Simulation summary

According to r2SCAN, a Ga atom (bonded to 4 O; 3.38 Å from the defect) at interstitial H (charge -1; as a hydroxyl; nearest metals Zn at 2.5 Å, Ga at 2.8 Å, In at 2.9 Å, Zn at 3.0 Å and Ga at 3.1 Å) in amorphous InGaZnO4 generated with a cooling rate of 270 K/ps (remark: such values missed their lab check; a learned potential made the glass; metals trap two of the electrons, and in HSE06 such forms are almost never as stable as charge +1; includes a lasting rearrangement of the glass; the sign means little, as η is near 1) has a quadrupole coupling C_Q of ⁷¹Ga of -15.5 MHz and a field-gradient asymmetry η of 0.94.